Computed values

Compound, Space group, System, Method, Remark, Electron-wind coefficient K = Z*_wind ρ for current along the jump (negative for a push along the electron flow) [μΩ-cm]
Ru, #194, "hop of a single Ir impurity into an adjacent Ru vacancy, migration path of 2.7 Å, initial-to-final site vector (1, 1, 0) in crystal coordinates", r2SCAN + a wind-force scattering model, this method missed its lab check; its sign is often wrong in transition metals, 47